{"compound": "Sr2CoCrO5", "space_group": "Ima2", "method": "r²SCAN+U", "calculated band gap [eV]": 0.00}
{"compound": "rhombohedral F6IrZn", "space_group": "R-3", "method": "DFT-r2SCAN", "net moment [μB per atom]": 0.12}
{"compound": "CsCoF3", "space_group": "R-3m", "method": "DFT-r2SCAN", "net moment [μB per atom]": 0.00}
{"compound": "tetragonal Cr2F12Rb4Sc", "space_group": "I4_1md", "method": "a study of an altermagnet's splitting in HSE06 (with r²SCAN's k-mesh correction)", "remark": "from a coarse k-mesh", "mean altermagnetic splitting in HSE06 [eV]": 0.044}
{"compound": "rhombohedral AsRbS2", "space_group": "R-3m", "method": "DFT-r2SCAN", "calculated band gap [eV]": 1.20}
{"compound": "triclinic Br4I2LiNb", "space_group": "P1", "method": "HSEsol", "energy of formation [eV per atom]": -0.99}
{"compound": "monoclinic Cs2I6InSb", "space_group": "C2/m", "method": "DFT-r2SCAN", "net moment [μB per atom]": 0.00}
{"compound": "rhombohedral Na3PrS3", "space_group": "R-3c", "method": "DFT-r2SCAN", "volume [Å³ per atom]": 23.1}
{"compound": "K2TlLu3O6", "space_group": "C2/m", "method": "DFT-HSE06", "energy of formation [eV per atom]": -2.66}
{"compound": "YbAl2Ge2", "space_group": "P-3m1", "method": "DFT-r2SCAN", "shear modulus [GPa]": 44.5, "Young's modulus [GPa]": 110}
{"compound": "tetragonal Mn2NaSbTe", "space_group": "I4_1md", "method": "a study of an altermagnet's splitting in HSE06 (with r²SCAN+rVV10's k-mesh correction)", "remark": "from a coarse k-mesh", "mean altermagnetic splitting in HSE06 [eV]": 0.229}
{"compound": "orthorhombic B4MoTa3", "space_group": "Pmm2", "method": "DFT-r2SCAN", "bulk modulus [GPa]": 306}
{"compound": "rhombohedral BaCl3Li", "space_group": "R-3c", "method": "r²SCAN+rVV10", "net moment [μB per atom]": 0.00}
{"compound": "KAgPtF6", "space_group": "P312", "method": "DFT-r2SCAN", "energy of formation [eV per atom]": -1.89}
{"compound": "orthorhombic AgKS3Th", "space_group": "Cmcm", "method": "an optimally tuned hybrid (PBE-based, with a spin-orbit correction)", "calculated excess of the least direct gap over the band gap, by the optimally tuned hybrid [eV]": 0.04}
{"compound": "CaMg2(SO4)3", "space_group": "P63/m", "method": "DFT-r2SCAN", "density [g/cm³]": 2.83, "energy above competing phases [meV/atom]": 6, "cohesive energy [eV/atom]": 4.90}